{"compound": "Zn2CdMg2O5", "space_group": "Imm2, orthorhombic", "method": "r2SCAN meta-GGA", "minimum optical phonon frequency ω_min at the Γ point (imaginary modes negative) [cm^-1]": 63.52, "κl,avg (300 K) [W m-1 K-1]": 18.42, "κl,avg (300 K, no isotope scattering) [W m-1 K-1]": 19.63}
{"compound": "Nb3CN2", "space_group": "Cm, monoclinic", "method": "PET-OMAD-S (machine-learned potential)", "VRH shear modulus G [GPa]": 173.3, "aggregate Young's modulus Y (VRH) [GPa]": 432.8, "Voigt-Reuss-Hill Poisson ratio ν_VRH": 0.249, "polycrystalline longitudinal sound velocity [km s⁻¹]": 7.984, "polycrystalline transverse sound velocity [km s⁻¹]": 4.618, "ΘD (elastic) [K]": 689.3}
{"compound": "In6Ir", "space_group": "P4/mmm, tetragonal", "system": "+3% (110) biaxial strain", "method": "HSE06 hybrid DFT", "calculated band gap Eg [eV]": 0.00}
{"compound": "ZnLi2Ba3", "space_group": "P4/mmm, tetragonal", "method": "r2SCAN+D4", "density of states within about 0.2 eV of the Fermi energy [states/eV per atom]": 1.096}
{"compound": "AsSeCl", "space_group": "P3m1, trigonal", "system": "P = 3 GPa", "method": "rVV10", "remark": "without LO-TO splitting", "maximum zone-center phonon frequency (no LO-TO splitting) [cm^-1]": 272}
{"compound": "Ti4Zn", "space_group": "I4/mmm", "system": "+1.2% biaxial strain in the (100) plane", "method": "HSE06 hybrid DFT", "remark": "without LO-TO splitting", "maximum zone-center phonon frequency (no LO-TO splitting) [cm^-1]": 266}
{"compound": "SnMgTe2", "space_group": "P3m1, trigonal", "method": "HSE06 hybrid DFT", "calculated band gap Eg [eV]": 1.75}
{"compound": "CaRbSbI6", "space_group": "P312, trigonal", "method": "DFT-LDA", "remark": "doubtful: it relaxed to a cell whose proportions differ from the given one's by over 8%", "cell volume per atom [A^3/atom]": 42.5}
{"compound": "YLa3O6", "space_group": "Cm, monoclinic", "method": "HSE06 hybrid DFT", "cell volume per atom [A^3/atom]": 15.6}
{"compound": "InAl3As4", "space_group": "Amm2", "system": "on the lattice of InAl3P4", "method": "DFT (PBEsol)", "calculated band gap Eg [eV]": 0.89}
{"compound": "TiLaMg6", "space_group": "P4/mmm, tetragonal", "method": "HISS", "remark": "not the ground state", "calculated band gap Eg [eV]": 0.00}
{"compound": "SnSiGe4N8", "space_group": "Pm, monoclinic", "method": "HSEsol+SOC", "cell volume per atom [A^3/atom]": 12.4}